DFT results

RPBE gives copper [Fm-3m] (under [100] uniaxial compressive stress) (remark: not checked against measurements) a compressive σ_ideal (Cauchy stress, first peak) of 3.14 GPa and a nominal compressive strain at the stress maximum of 8.8 %.

PBEsol predicts that HfO2 [P21/c] (baddeleyite structure, axes a < b < c, β = 100°, in compression along [100], other stresses relaxed) (remark: not checked against measurements) has a compressive σ_ideal (Cauchy stress, first peak) of 15.5 GPa and a nominal compressive strain at the stress maximum of 12 %.

r²SCAN predicts that aluminum [Fm-3m] (under [100] uniaxial compressive stress) (remark: not checked against measurements) has a compressive σ_ideal (Cauchy stress, first peak) of 9.40 GPa, a nominal compressive strain at the stress maximum of 11.2 % and a normalised ideal strength σid/E of 0.094.

HSE06 on r²SCAN geometries predicts that Al2O3 [R-3c] (corundum-type structure, in compression along [10-10], other stresses relaxed) (remark: not checked against measurements; in r2SCAN an instability sets in before the peak) has a compressive σ_ideal (est. at r2SCAN ε_peak) of 194.0 GPa.